Simulation summary

| Crystal | Functional | Remark | D-band centre of top-layer Rh relative to the Fermi level [eV] |
|---|---|---|---|
| Rh(111) with a quarter monolayer of O | PBEsol | the added element's arrangement is assumed | -1.96 |